First-principles data

According to r2SCAN, monoclinic ordered HgS0.25Se0.75 (Cm) has a lowest q = 0 optical phonon frequency ν_opt (minus sign if imaginary) of 15.99 cm⁻¹.
According to PET-OMAD-S (machine-learned potential), monoclinic La3Y2LuSb3Bi3 (Cm) has a Hill-averaged shear modulus G_H of 18.24 GPa, a VRH Young's modulus of 48.83 GPa, a frequency of the highest optical mode at Γ in the computed cell of 143.2 cm⁻¹, a VRH Poisson's ratio of 0.339, a longitudinal sound velocity v_l (polycrystalline) of 3.133 km/s and a transverse sound velocity v_t of the polycrystalline aggregate of 1.548 km/s.